Relaxed structures from a DFT study of these cases:
- a 2-atom Bi cluster on monolayer 1T-SnS2
- a single Bi adatom on monolayer 1T-SnS2
- a 3-atom Bi cluster on monolayer 1T-SnS2
- a 4-atom Bi cluster on monolayer 1T-SnS2
- a 5-atom Bi cluster on monolayer 1T-SnS2
- a 6-atom Bi cluster on monolayer 1T-SnS2

They can include metastable forms and reference structures, such as a clean host or a free molecule. Learned potentials proposed many of the starting structures, and made any amorphous part.

A slab (Bi3S32Sn16), relaxed in r2SCAN+rVV10:
51
Lattice="14.6212 0 0 7.3106 12.6623 0 0 0 21.4" pbc="T T F"
S 14.573 2.059 1.938
S 3.693 2.079 1.961
S 7.341 2.093 1.971
S 10.931 2.092 1.96
S 5.486 5.291 2.009
S 9.14 5.287 2.02
S 12.8 5.293 2.009
S 16.441 5.259 2.023
S 7.311 8.441 2.019
S 10.971 8.442 2.021
S 14.624 8.472 2.001
S 18.271 8.465 2.001
S 9.142 11.604 2.008
S 12.793 11.607 2.01
S 16.446 11.609 2.008
S 20.1 11.598 2
Sn 1.811 3.059 3.314
Sn 5.548 3.145 3.409
Sn 12.731 3.14 3.389
Sn 9.14 3.164 3.47
Sn 7.314 6.342 3.485
Sn 10.966 6.341 3.488
Sn 14.619 6.414 3.454
Sn 18.282 6.4 3.454
Sn 5.488 9.502 3.489
Sn 9.14 9.494 3.492
Sn 12.787 9.507 3.497
Sn 16.45 9.517 3.506
Sn 7.301 12.632 3.466
Sn 10.974 12.641 3.477
Sn 14.625 12.657 3.478
Sn 18.27 12.654 3.466
S 1.825 1.061 4.915
S 5.482 1.069 4.933
S 9.141 1.056 4.94
S 12.79 1.065 4.921
S 3.639 4.222 4.879
S 7.308 4.22 4.946
S 10.98 4.213 4.942
S 14.64 4.207 4.87
S 5.493 7.386 4.967
S 9.139 7.376 4.966
S 12.791 7.385 4.969
S 16.449 7.393 4.973
S 7.31 10.563 4.963
S 10.965 10.565 4.968
S 14.616 10.569 4.965
S 18.283 10.569 4.96
Bi 14.013 3.877 7.338
Bi 4.269 4.322 7.372
Bi 16.456 3.982 8.795

A slab (Bi3S32Sn16), relaxed in PBEsol:
51
Lattice="14.5828 0 0 7.2914 12.629 0 0 0 21.3437" pbc="T T F"
S 3.643 2.131 1.963
S 7.293 2.102 2.006
S 10.935 2.104 2.01
S 14.582 2.099 1.997
S 5.47 5.269 1.981
S 9.112 5.258 2.005
S 12.758 5.258 1.995
S 16.406 5.282 1.959
S 7.266 8.401 1.964
S 10.936 8.414 1.981
S 14.613 8.402 1.953
S 18.227 8.424 1.974
S 9.102 11.576 1.973
S 12.777 11.568 1.967
S 16.41 11.577 1.99
S 20.034 11.573 1.978
Sn 3.666 0.027 3.361
Sn 16.399 3.212 3.428
Sn 9.071 9.44 3.412
Sn 12.813 9.432 3.403
Sn 21.837 12.612 3.441
Sn 10.931 0 3.48
Sn 5.477 3.181 3.465
Sn 9.116 3.158 3.49
Sn 12.755 3.159 3.481
Sn 7.286 6.308 3.472
Sn 10.937 6.306 3.472
Sn 14.586 6.312 3.459
Sn 18.232 6.328 3.452
Sn 16.417 9.472 3.463
Sn 20.038 9.467 3.459
Sn 14.602 12.625 3.47
S 1.84 1.043 4.914
S 5.444 1.042 4.934
S 3.638 4.22 4.93
S 14.593 4.213 4.947
S 5.465 7.368 4.943
S 9.115 7.382 4.942
S 12.765 7.378 4.935
S 16.407 7.365 4.935
S 7.297 10.521 4.932
S 10.941 10.529 4.877
S 14.569 10.515 4.934
S 9.111 1.046 4.967
S 12.772 1.044 4.957
S 7.286 4.213 4.964
S 10.941 4.216 4.966
S 18.23 10.522 4.951
Bi 10.629 10.571 7.645
Bi 1.886 0.482 7.748
Bi 4.711 0.416 8.216

A slab (Bi3S32Sn16), relaxed in rev-vdW-DF2:
51
Lattice="14.7316 0 0 7.3658 12.7579 0 0 0 21.5616" pbc="T T F"
S 7.372 2.127 2.029
S 11.045 2.125 2.041
S 14.724 2.127 2.012
S 3.683 2.164 1.969
S 5.524 5.322 2.016
S 9.205 5.312 2.037
S 12.89 5.314 2.029
S 16.575 5.346 1.992
S 7.339 8.483 1.992
S 11.048 8.493 2.002
S 14.764 8.486 1.984
S 18.414 8.503 2.009
S 9.189 11.688 1.975
S 12.916 11.683 1.973
S 16.578 11.695 2.019
S 20.23 11.688 2.002
Sn 3.702 0.028 3.362
Sn 9.167 9.539 3.44
Sn 12.942 9.531 3.433
Sn 11.042 0 3.522
Sn 5.532 3.208 3.5
Sn 9.209 3.19 3.533
Sn 12.885 3.191 3.522
Sn 16.566 3.244 3.453
Sn 3.687 6.389 3.506
Sn 7.361 6.372 3.516
Sn 11.048 6.372 3.516
Sn 14.735 6.378 3.506
Sn 16.586 9.568 3.505
Sn 20.243 9.563 3.498
Sn 22.061 12.743 3.461
Sn 14.748 12.756 3.502
S 1.865 1.052 4.927
S 11.053 10.65 4.906
S 5.488 1.042 4.965
S 9.199 1.056 5.018
S 12.908 1.052 5.004
S 3.672 4.248 4.983
S 7.359 4.253 5.017
S 11.053 4.259 5.022
S 14.747 4.252 4.997
S 5.525 7.446 5.001
S 16.573 7.442 4.995
S 9.209 7.463 4.994
S 12.894 7.462 4.988
S 7.374 10.633 4.97
S 14.715 10.624 4.979
S 18.418 10.629 5.004
Bi 10.718 10.69 7.717
Bi 1.879 0.49 7.829
Bi 4.727 0.438 8.303

A slab (Bi3S32Sn16), relaxed in PBEsol:
51
Lattice="14.5828 0 0 7.2914 12.629 0 0 0 21.3437" pbc="T T F"
S 14.52 2.037 1.907
S 3.694 2.066 1.931
S 10.896 2.088 1.946
S 7.328 2.091 1.956
S 16.396 5.239 1.998
S 5.477 5.279 1.995
S 9.116 5.272 2.02
S 12.761 5.282 1.99
S 7.291 8.417 2.015
S 10.94 8.419 2.011
S 14.586 8.46 1.975
S 18.225 8.45 1.982
S 9.116 11.566 1.992
S 12.761 11.574 1.989
S 16.405 11.581 1.99
S 20.047 11.562 1.989
Sn 1.802 3.035 3.271
Sn 5.538 3.137 3.397
Sn 12.696 3.132 3.372
Sn 14.58 6.409 3.432
Sn 18.233 6.391 3.437
Sn 9.117 3.156 3.477
Sn 7.294 6.325 3.492
Sn 10.939 6.325 3.49
Sn 5.473 9.477 3.492
Sn 9.116 9.467 3.492
Sn 12.754 9.484 3.487
Sn 16.407 9.497 3.495
Sn 7.28 12.594 3.457
Sn 10.947 12.604 3.461
Sn 14.586 12.625 3.466
Sn 18.222 12.622 3.46
S 14.614 4.193 4.845
S 9.115 1.05 4.944
S 1.82 1.064 4.9
S 5.467 1.068 4.93
S 12.759 1.069 4.924
S 3.62 4.203 4.855
S 7.282 4.205 4.958
S 10.964 4.199 4.95
S 5.471 7.364 4.976
S 9.117 7.358 4.978
S 12.762 7.37 4.968
S 16.404 7.38 4.966
S 7.291 10.538 4.972
S 10.939 10.542 4.969
S 14.578 10.543 4.962
S 18.232 10.544 4.964
Bi 13.996 3.688 7.259
Bi 4.257 4.298 7.32
Bi 16.418 3.886 8.754

A slab (Bi3S32Sn16), relaxed in rev-vdW-DF2:
51
Lattice="14.7316 0 0 7.3658 12.7579 0 0 0 21.5616" pbc="T T F"
S 14.671 2.061 1.931
S 3.731 2.086 1.955
S 7.399 2.109 1.975
S 11.01 2.108 1.963
S 5.534 5.331 2.015
S 9.21 5.328 2.036
S 12.89 5.335 2.011
S 16.565 5.291 2.02
S 7.366 8.507 2.038
S 11.053 8.508 2.037
S 14.736 8.545 2.006
S 18.41 8.537 2.009
S 9.21 11.686 2.019
S 12.891 11.691 2.018
S 16.571 11.697 2.016
S 20.253 11.68 2.012
Sn 1.821 3.068 3.303
Sn 5.596 3.169 3.427
Sn 12.822 3.164 3.401
Sn 9.21 3.188 3.499
Sn 7.369 6.39 3.522
Sn 11.05 6.39 3.522
Sn 14.729 6.471 3.473
Sn 18.419 6.455 3.475
Sn 5.529 9.575 3.527
Sn 9.209 9.565 3.529
Sn 12.884 9.58 3.529
Sn 16.575 9.592 3.536
Sn 7.354 12.723 3.494
Sn 11.059 12.733 3.501
Sn 18.407 12.75 3.495
Sn 14.736 12.753 3.504
S 1.839 1.076 4.949
S 3.66 4.245 4.908
S 14.757 4.231 4.898
S 5.524 1.081 4.977
S 9.208 1.065 4.988
S 12.886 1.08 4.968
S 7.361 4.247 4.997
S 11.069 4.24 4.989
S 5.534 7.442 5.021
S 9.21 7.432 5.023
S 12.887 7.446 5.019
S 16.573 7.457 5.02
S 7.365 10.648 5.02
S 11.049 10.65 5.021
S 14.728 10.651 5.014
S 18.419 10.651 5.013
Bi 14.126 3.771 7.348
Bi 4.3 4.336 7.402
Bi 16.579 3.959 8.851

A slab (Bi4S32Sn16), relaxed in r2SCAN+rVV10:
52
Lattice="14.6212 0 0 7.3106 12.6623 0 0 0 21.4" pbc="T T F"
S 3.664 2.1 2.002
S 7.312 2.091 2.017
S 10.95 2.096 1.997
S 14.625 2.133 1.953
S 5.49 5.254 1.994
S 9.146 5.252 1.993
S 12.793 5.299 1.977
S 16.454 5.291 1.974
S 7.311 8.411 2.009
S 10.964 8.429 1.999
S 14.617 8.443 1.99
S 18.281 8.425 1.985
S 12.793 11.624 2.018
S 16.452 11.637 2.015
S 9.146 11.658 2.012
S 20.094 11.665 2.011
Sn 14.621 0.064 3.406
Sn 12.79 3.188 3.434
Sn 16.449 3.187 3.439
Sn 7.318 6.292 3.443
Sn 9.169 9.464 3.449
Sn 20.07 9.469 3.428
Sn 3.657 0.01 3.483
Sn 7.309 0 3.489
Sn 10.96 0.017 3.485
Sn 5.484 3.153 3.476
Sn 9.142 3.155 3.479
Sn 3.648 6.309 3.452
Sn 10.972 6.311 3.462
Sn 14.622 6.334 3.457
Sn 12.801 9.497 3.467
Sn 16.438 9.498 3.451
S 1.802 1.082 4.927
S 12.814 1.083 4.929
S 3.641 4.219 4.931
S 7.311 4.208 4.942
S 10.987 4.222 4.934
S 14.622 4.239 4.915
S 5.481 7.307 4.939
S 9.14 7.302 4.948
S 12.795 7.373 4.924
S 16.449 7.376 4.918
S 14.622 10.551 4.943
S 5.472 1.05 4.961
S 9.141 1.051 4.962
S 7.304 10.61 4.997
S 11.007 10.574 4.981
S 18.23 10.571 4.969
Bi 8.804 11.172 7.303
Bi 20.353 11.176 7.283
Bi 5.815 8.305 8.009
Bi 8.688 8.335 8.12

A slab (Bi4S32Sn16), relaxed in r2SCAN+rVV10:
52
Lattice="14.6212 0 0 7.3106 12.6623 0 0 0 21.4" pbc="T T F"
S 5.481 5.212 1.938
S 7.326 8.484 1.949
S 18.243 8.495 1.942
S 3.657 2.097 2.013
S 7.323 2.098 2.019
S 10.966 2.136 2.005
S 14.623 2.138 1.996
S 9.16 5.247 1.994
S 12.791 5.275 2.019
S 16.427 5.259 1.982
S 10.982 8.452 2.015
S 14.605 8.454 2.019
S 9.15 11.594 2.012
S 12.794 11.59 2.039
S 16.429 11.587 2.014
S 20.104 11.631 1.951
Sn 20.096 9.516 3.337
Sn 10.962 0.033 3.449
Sn 14.619 0.035 3.441
Sn 3.65 6.305 3.369
Sn 7.325 6.29 3.389
Sn 1.835 3.16 3.475
Sn 5.486 3.153 3.466
Sn 9.136 3.156 3.49
Sn 12.794 3.176 3.486
Sn 10.97 6.327 3.493
Sn 14.616 6.332 3.481
Sn 9.155 9.489 3.455
Sn 12.791 9.495 3.51
Sn 16.429 9.498 3.465
Sn 10.967 12.657 3.496
Sn 14.62 12.659 3.499
S 1.812 1.06 4.947
S 12.803 1.071 4.937
S 3.657 4.206 4.929
S 7.306 4.194 4.943
S 14.63 4.218 4.945
S 5.477 7.377 4.922
S 16.457 7.409 4.944
S 7.268 10.558 4.913
S 18.325 10.559 4.93
S 5.481 1.061 4.96
S 9.152 1.059 4.957
S 10.962 4.208 4.955
S 9.141 7.414 4.968
S 12.799 7.387 4.968
S 10.947 10.543 4.968
S 14.633 10.542 4.973
Bi 4.101 7.008 7.411
Bi 7.152 7.164 7.563
Bi 18.624 9.88 7.921
Bi 6.952 10.05 7.87

A slab (Bi4S32Sn16), relaxed in r2SCAN+rVV10:
52
Lattice="14.6212 0 0 7.3106 12.6623 0 0 0 21.4" pbc="T T F"
S 3.657 2.112 2.016
S 7.308 2.113 2.007
S 10.968 2.114 1.998
S 14.628 2.113 2.007
S 5.484 5.271 2.006
S 9.143 5.28 2.006
S 12.793 5.277 2.006
S 16.454 5.272 2.007
S 7.314 8.443 1.998
S 10.97 8.441 2.006
S 14.621 8.442 1.997
S 18.278 8.425 1.983
S 9.144 11.613 2.007
S 12.792 11.612 2.006
S 16.436 11.618 1.982
S 20.122 11.616 1.983
Sn 10.967 0 3.442
Sn 5.482 9.495 3.442
Sn 16.448 9.498 3.441
Sn -0.001 0.001 3.465
Sn 3.655 0 3.477
Sn 7.31 -0.001 3.464
Sn 1.827 3.166 3.477
Sn 5.484 3.166 3.478
Sn 9.137 3.168 3.467
Sn 12.794 3.164 3.47
Sn 3.657 6.331 3.465
Sn 7.309 6.331 3.469
Sn 10.966 6.331 3.475
Sn 14.62 6.329 3.466
Sn 9.141 9.497 3.467
Sn 12.794 9.498 3.469
S 1.822 1.052 4.94
S 5.484 1.051 4.94
S 9.136 1.055 4.929
S 12.79 1.052 4.932
S 3.653 4.223 4.94
S 7.311 4.222 4.939
S 10.963 4.218 4.936
S 14.617 4.221 4.939
S 5.481 7.385 4.931
S 9.134 7.386 4.936
S 12.794 7.386 4.936
S 16.445 7.384 4.928
S 7.309 10.55 4.929
S 10.964 10.549 4.938
S 14.62 10.551 4.93
S 18.274 10.551 4.896
Bi 17.938 8.879 8.196
Bi 19.936 11.079 8.198
Bi 17.031 11.712 8.204
Bi 18.3 10.551 10.648

A slab (Bi4S32Sn16), relaxed in r2SCAN+rVV10:
52
Lattice="14.6212 0 0 7.3106 12.6623 0 0 0 21.4" pbc="T T F"
S 5.482 5.218 1.949
S 3.652 2.096 2.013
S 7.315 2.096 2.013
S 10.966 2.127 2.003
S 14.622 2.129 2.002
S 9.152 5.257 1.991
S 12.793 5.276 2.017
S 16.436 5.26 1.992
S 10.977 8.449 2.003
S 14.611 8.447 2.006
S 7.318 8.488 1.958
S 18.266 8.487 1.96
S 9.153 11.603 2.003
S 12.793 11.598 2.026
S 16.433 11.603 2.004
S 20.104 11.63 1.964
Sn 14.623 0.023 3.449
Sn 3.65 6.304 3.401
Sn 7.317 6.303 3.398
Sn 20.102 9.524 3.38
Sn 10.964 0.02 3.451
Sn 1.832 3.159 3.481
Sn 5.483 3.156 3.469
Sn 9.134 3.157 3.482
Sn 12.793 3.172 3.485
Sn 10.967 6.331 3.478
Sn 14.621 6.332 3.479
Sn 9.147 9.499 3.451
Sn 12.793 9.495 3.489
Sn 16.441 9.5 3.455
Sn 10.966 12.659 3.488
Sn 14.62 12.659 3.488
S 1.815 1.054 4.948
S 9.151 1.052 4.948
S 12.795 1.062 4.935
S 3.653 4.194 4.944
S 7.311 4.193 4.944
S 10.961 4.218 4.947
S 14.626 4.219 4.947
S 7.278 10.561 4.924
S 18.309 10.561 4.925
S 5.483 1.056 4.952
S 5.483 7.361 4.963
S 9.146 7.418 4.953
S 12.794 7.387 4.952
S 16.444 7.417 4.951
S 10.953 10.545 4.953
S 14.632 10.545 4.953
Bi 7.05 7.009 7.469
Bi 18.601 7.013 7.478
Bi 6.995 9.852 8.046
Bi 18.685 9.843 8.102

A slab (Bi4S32Sn16), relaxed in r2SCAN+rVV10:
52
Lattice="14.6212 0 0 7.3106 12.6623 0 0 0 21.4" pbc="T T F"
S 3.667 2.104 1.997
S 7.312 2.094 2.012
S 10.953 2.103 1.996
S 14.623 2.141 1.953
S 5.483 5.252 1.996
S 9.139 5.252 1.995
S 12.791 5.296 1.982
S 16.449 5.292 1.98
S 7.31 8.409 2.012
S 10.96 8.432 1.999
S 14.62 8.443 1.994
S 18.283 8.426 1.994
S 12.793 11.621 2.008
S 16.45 11.627 2.007
S 9.146 11.659 2.003
S 20.095 11.659 2.006
Sn 14.623 0.059 3.402
Sn 12.79 3.187 3.436
Sn 16.452 3.185 3.437
Sn 20.077 9.466 3.447
Sn 3.658 0.01 3.473
Sn 10.963 0.011 3.476
Sn 5.484 3.156 3.473
Sn 9.139 3.157 3.474
Sn 3.65 6.311 3.46
Sn 7.314 6.297 3.452
Sn 10.968 6.315 3.465
Sn 14.621 6.337 3.464
Sn 9.163 9.469 3.455
Sn 12.798 9.498 3.463
Sn 16.444 9.496 3.458
Sn 14.621 12.66 3.48
S 1.807 1.084 4.92
S 5.476 1.053 4.95
S 12.816 1.085 4.92
S 3.64 4.214 4.932
S 7.311 4.204 4.942
S 10.98 4.215 4.933
S 14.621 4.233 4.915
S 12.795 7.38 4.929
S 16.449 7.376 4.927
S 14.621 10.551 4.939
S 9.144 1.054 4.951
S 5.478 7.3 4.951
S 9.142 7.303 4.955
S 7.311 10.608 5.005
S 11.011 10.576 4.974
S 18.231 10.574 4.976
Bi 8.807 11.155 7.329
Bi 20.354 11.185 7.304
Bi 5.783 8.349 8.088
Bi 8.658 8.339 8.17

A slab (Bi4S32Sn16), relaxed in r2SCAN+rVV10:
52
Lattice="14.6212 0 0 7.3106 12.6623 0 0 0 21.4" pbc="T T F"
S 3.656 2.111 2.012
S 7.305 2.113 2.004
S 10.966 2.114 1.997
S 14.627 2.114 2.004
S 5.484 5.271 2.005
S 9.138 5.279 2.006
S 12.792 5.275 2.007
S 16.45 5.27 2.006
S 7.313 8.44 1.997
S 10.969 8.441 2.006
S 14.619 8.439 1.997
S 18.277 8.424 1.981
S 9.143 11.611 2.004
S 12.789 11.61 2.003
S 16.434 11.617 1.98
S 20.12 11.616 1.981
Sn 10.967 0 3.441
Sn 5.481 9.496 3.442
Sn 16.448 9.499 3.441
Sn 3.655 0 3.475
Sn 7.309 -0.001 3.463
Sn 14.621 0.003 3.462
Sn 1.828 3.165 3.477
Sn 5.483 3.165 3.476
Sn 9.136 3.167 3.468
Sn 12.794 3.162 3.472
Sn 3.657 6.33 3.465
Sn 7.308 6.331 3.472
Sn 10.965 6.331 3.475
Sn 14.621 6.329 3.469
Sn 9.141 9.497 3.466
Sn 12.796 9.499 3.472
S 1.823 1.052 4.941
S 5.486 1.053 4.94
S 9.137 1.054 4.93
S 12.793 1.051 4.933
S 3.655 4.225 4.942
S 7.311 4.221 4.94
S 10.964 4.219 4.937
S 14.619 4.221 4.941
S 5.48 7.389 4.933
S 9.137 7.388 4.937
S 12.794 7.386 4.938
S 16.449 7.387 4.931
S 7.311 10.552 4.929
S 10.966 10.55 4.939
S 14.624 10.553 4.933
S 18.275 10.553 4.899
Bi 17.839 8.882 8.22
Bi 20.006 10.921 8.195
Bi 17.156 11.779 8.225
Bi 18.356 10.53 10.666

A slab (Bi4S32Sn16), relaxed in r2SCAN+rVV10:
52
Lattice="14.6212 0 0 7.3106 12.6623 0 0 0 21.4" pbc="T T F"
S 3.656 2.104 2.005
S 7.312 2.104 2.005
S 10.968 2.111 2.007
S 14.622 2.111 2.007
S 5.484 5.258 1.978
S 9.143 5.274 1.997
S 12.795 5.276 2.007
S 16.445 5.274 1.997
S 10.973 8.445 2.005
S 14.617 8.445 2.005
S 7.328 8.451 1.979
S 18.261 8.451 1.978
S 9.145 11.611 2.005
S 12.795 11.608 2.013
S 16.444 11.611 2.005
S 20.105 11.613 1.997
Sn 3.655 6.331 3.438
Sn 7.31 6.331 3.438
Sn 5.483 9.497 3.438
Sn 0.002 0 3.471
Sn 3.655 0 3.477
Sn 7.31 0 3.478
Sn 10.964 -0.001 3.471
Sn 1.829 3.164 3.471
Sn 5.483 3.165 3.463
Sn 9.137 3.164 3.47
Sn 12.794 3.166 3.475
Sn 10.966 6.333 3.47
Sn 14.621 6.333 3.471
Sn 9.139 9.497 3.463
Sn 12.793 9.497 3.478
Sn 16.448 9.497 3.463
S 1.826 1.055 4.941
S 5.482 1.06 4.942
S 9.139 1.055 4.941
S 12.792 1.053 4.938
S 3.657 4.223 4.931
S 7.307 4.223 4.931
S 10.963 4.221 4.938
S 14.621 4.221 4.938
S 5.481 7.386 4.894
S 9.134 7.387 4.931
S 12.793 7.385 4.941
S 16.451 7.387 4.931
S 7.309 10.548 4.931
S 10.96 10.549 4.942
S 14.625 10.549 4.942
S 18.276 10.548 4.931
Bi 5.508 5.673 8.2
Bi 18.639 8.249 8.212
Bi 6.991 8.25 8.192
Bi 5.518 7.387 10.651

A slab (Bi4S32Sn16), relaxed in PBEsol:
52
Lattice="14.5828 0 0 7.2914 12.629 0 0 0 21.3437" pbc="T T F"
S 5.466 5.18 1.89
S 7.335 8.488 1.899
S 18.183 8.486 1.9
S 20.05 11.621 1.938
S 3.639 2.083 1.998
S 7.299 2.082 1.999
S 10.934 2.128 1.987
S 14.585 2.131 1.985
S 9.152 5.237 1.962
S 16.369 5.238 1.964
S 12.76 5.267 2.007
S 10.955 8.424 2.009
S 14.566 8.426 2.011
S 9.132 11.561 2.006
S 12.761 11.559 2.028
S 16.387 11.56 2.005
Sn 3.638 6.284 3.332
Sn 7.3 6.282 3.329
Sn 20.049 9.494 3.299
Sn 10.933 0.032 3.446
Sn 14.585 0.036 3.442
Sn 1.829 3.15 3.474
Sn 5.469 3.146 3.453
Sn 9.108 3.15 3.475
Sn 12.759 3.167 3.476
Sn 10.941 6.31 3.487
Sn 14.579 6.312 3.487
Sn 9.127 9.469 3.458
Sn 12.759 9.469 3.509
Sn 16.395 9.47 3.463
Sn 10.94 12.625 3.493
Sn 14.581 12.624 3.494
S 12.76 1.067 4.937
S 3.648 4.201 4.929
S 7.289 4.199 4.93
S 5.47 7.335 4.923
S 7.222 10.528 4.928
S 18.299 10.528 4.931
S 1.811 1.056 4.954
S 5.469 1.061 4.961
S 9.125 1.058 4.956
S 10.931 4.199 4.955
S 14.59 4.2 4.952
S 9.094 7.387 4.969
S 12.76 7.365 4.977
S 16.428 7.386 4.968
S 10.921 10.519 4.977
S 14.597 10.518 4.978
Bi 7.03 6.931 7.277
Bi 18.517 6.931 7.284
Bi 6.966 9.798 7.799
Bi 18.607 9.788 7.836

A slab (Bi4S32Sn16), relaxed in rev-vdW-DF2:
52
Lattice="14.7316 0 0 7.3658 12.7579 0 0 0 21.5616" pbc="T T F"
S 5.521 5.223 1.915
S 7.427 8.563 1.887
S 18.351 8.56 1.89
S 20.254 11.759 1.945
S 3.675 2.105 2.038
S 7.373 2.103 2.038
S 11.046 2.162 2.023
S 14.733 2.165 2.021
S 9.245 5.284 1.994
S 12.89 5.312 2.041
S 16.537 5.285 1.997
S 11.076 8.504 2.028
S 14.705 8.506 2.03
S 9.226 11.687 2.028
S 16.554 11.685 2.028
S 12.892 11.68 2.061
Sn 20.254 9.584 3.269
Sn 3.679 6.348 3.368
Sn 7.37 6.346 3.365
Sn 11.045 0.04 3.477
Sn 14.734 0.043 3.473
Sn 1.849 3.183 3.528
Sn 5.525 3.178 3.503
Sn 9.2 3.183 3.528
Sn 12.889 3.201 3.535
Sn 11.053 6.371 3.526
Sn 14.727 6.373 3.527
Sn 9.223 9.561 3.468
Sn 12.889 9.565 3.547
Sn 16.558 9.562 3.474
Sn 11.051 12.754 3.539
Sn 14.731 12.753 3.54
S 7.285 10.627 4.94
S 18.496 10.627 4.942
S 1.825 1.06 5.011
S 5.525 1.068 5.019
S 9.223 1.062 5.013
S 12.89 1.067 4.995
S 3.687 4.239 4.988
S 7.362 4.237 4.99
S 11.04 4.245 5.02
S 14.74 4.246 5.018
S 5.525 7.447 4.971
S 12.89 7.443 5.027
S 9.198 7.476 5.007
S 16.585 7.475 5.007
S 11.024 10.621 5.021
S 14.755 10.62 5.022
Bi 7.103 7.091 7.381
Bi 18.709 7.092 7.387
Bi 7.044 10.008 7.825
Bi 18.787 10 7.858

A slab (Bi4S32Sn16), relaxed in PBEsol:
52
Lattice="14.5828 0 0 7.2914 12.629 0 0 0 21.3437" pbc="T T F"
S 3.647 2.099 1.987
S 7.29 2.098 1.988
S 10.938 2.106 1.987
S 14.582 2.106 1.987
S 5.469 5.24 1.963
S 9.119 5.26 1.981
S 12.76 5.261 1.987
S 16.401 5.259 1.981
S 7.311 8.431 1.963
S 10.942 8.423 1.987
S 14.578 8.423 1.987
S 18.209 8.431 1.962
S 9.12 11.579 1.987
S 12.76 11.577 1.992
S 16.399 11.579 1.988
S 20.052 11.582 1.981
Sn 3.646 6.315 3.43
Sn 7.291 6.315 3.431
Sn 5.468 9.472 3.43
Sn 0.002 0 3.46
Sn 3.646 -0.001 3.465
Sn 7.291 0 3.466
Sn 10.935 0 3.46
Sn 1.824 3.155 3.46
Sn 5.468 3.157 3.455
Sn 9.113 3.155 3.46
Sn 12.76 3.157 3.463
Sn 10.938 6.316 3.46
Sn 14.582 6.316 3.46
Sn 9.115 9.472 3.455
Sn 12.76 9.472 3.466
Sn 16.405 9.472 3.454
S 1.822 1.053 4.939
S 5.468 1.057 4.939
S 9.116 1.053 4.939
S 12.759 1.052 4.935
S 3.648 4.21 4.934
S 7.289 4.21 4.934
S 10.937 4.21 4.935
S 14.583 4.21 4.935
S 5.468 7.367 4.903
S 9.113 7.369 4.934
S 12.76 7.366 4.939
S 16.407 7.369 4.934
S 7.292 10.522 4.934
S 10.933 10.522 4.939
S 14.587 10.521 4.939
S 18.227 10.522 4.934
Bi 5.487 5.653 8.043
Bi 6.969 8.227 8.035
Bi 18.582 8.225 8.054
Bi 5.499 7.367 10.495

A slab (Bi4S32Sn16), relaxed in rev-vdW-DF2:
52
Lattice="14.7316 0 0 7.3658 12.7579 0 0 0 21.5616" pbc="T T F"
S 3.684 2.117 2.014
S 7.365 2.117 2.014
S 11.05 2.127 2.016
S 14.73 2.127 2.016
S 5.525 5.288 1.978
S 9.214 5.312 2.003
S 12.89 5.314 2.016
S 16.566 5.312 2.002
S 7.39 8.519 1.979
S 11.057 8.51 2.014
S 14.724 8.511 2.014
S 18.391 8.519 1.978
S 9.215 11.699 2.014
S 12.891 11.695 2.026
S 16.565 11.699 2.014
S 20.256 11.703 2.003
Sn 0.002 0 3.497
Sn 3.683 0 3.508
Sn 7.366 0 3.509
Sn 11.047 0 3.497
Sn 1.843 3.188 3.496
Sn 5.524 3.189 3.488
Sn 9.206 3.188 3.496
Sn 12.89 3.19 3.503
Sn 3.683 6.379 3.454
Sn 7.365 6.379 3.455
Sn 11.05 6.38 3.496
Sn 14.731 6.381 3.497
Sn 5.524 9.568 3.455
Sn 9.208 9.569 3.488
Sn 12.89 9.569 3.508
Sn 16.572 9.569 3.488
S 5.524 7.442 4.936
S 1.839 1.065 4.989
S 5.524 1.071 4.991
S 9.21 1.065 4.989
S 12.89 1.062 4.984
S 3.686 4.255 4.976
S 7.363 4.255 4.976
S 11.047 4.253 4.984
S 14.733 4.253 4.984
S 9.204 7.443 4.976
S 12.89 7.439 4.989
S 16.577 7.443 4.976
S 7.365 10.628 4.976
S 11.041 10.627 4.991
S 14.739 10.627 4.991
S 18.415 10.628 4.977
Bi 5.542 5.71 8.137
Bi 7.039 8.311 8.129
Bi 18.769 8.309 8.147
Bi 5.552 7.442 10.612

A slab (Bi5S32Sn16, net moment 1 μB), relaxed in r2SCAN+rVV10:
53
Lattice="14.6212 0 0 7.3106 12.6623 0 0 0 21.4" pbc="T T F"
S 3.655 2.103 1.982
S 7.328 2.118 1.995
S 10.973 2.095 2.004
S 14.6 2.104 2.001
S 5.484 5.297 1.996
S 9.13 5.289 2.015
S 12.798 5.284 2.002
S 16.456 5.292 1.985
S 7.308 8.45 2.017
S 10.952 8.426 2.008
S 14.635 8.444 1.986
S 18.282 8.445 2.015
S 9.138 11.607 2.007
S 12.788 11.608 1.984
S 16.465 11.596 1.996
S 20.11 11.605 2.015
Sn 1.832 3.162 3.441
Sn 5.476 3.165 3.436
Sn 14.63 6.338 3.442
Sn 12.793 9.5 3.446
Sn 14.618 12.656 3.44
Sn 0.005 -0.001 3.478
Sn 9.146 3.167 3.468
Sn 12.789 3.166 3.468
Sn 7.302 6.336 3.467
Sn 10.966 6.326 3.478
Sn 18.275 6.332 3.469
Sn 5.483 9.498 3.487
Sn 9.137 9.502 3.477
Sn 16.448 9.495 3.468
Sn 10.965 12.66 3.465
Sn 18.28 12.654 3.462
S 9.126 1.027 4.929
S 1.835 1.056 4.928
S 5.483 1.054 4.911
S 3.656 4.216 4.917
S 7.28 4.215 4.931
S 14.643 4.229 4.931
S 5.479 7.38 4.946
S 12.81 7.409 4.937
S 16.439 7.38 4.932
S 7.313 10.556 4.949
S 10.97 10.556 4.931
S 14.617 10.555 4.919
S 18.269 10.555 4.943
S 12.789 1.05 4.953
S 10.968 4.213 4.954
S 9.125 7.387 4.955
Bi 8.727 5.09 7.939
Bi 13.413 4.92 7.989
Bi 11.186 6.697 7.95
Bi 9.453 2.327 8.089
Bi 12.317 2.272 8.392
